DFT results

With r2SCAN, we obtain for Zn substituting for In in LaCuIn (P31m) (1 in 9) a substitution energy of 0.68 eV.